Calculated properties

bilayer of α-In2Se3-type Al2Se3 (fourfold side up) on α-In2Se3-type Al2Se3 (fourfold side down) in AbBcA CaBbC stacking, sites labeled bottom to top, uppercase for anions and lowercase for cations by r²SCAN+rVV10 (remark: not checked against measurements) → energy above the AbBcA BcAaB stacking 6.06 meV per unit cell, perpendicular distance between facing atomic planes of neighbouring layers 3.333 Å, wavenumber of the rigid-layer shear mode 12.7 cm⁻¹, interlayer breathing mode frequency in the rigid-layer approximation 26.6 cm⁻¹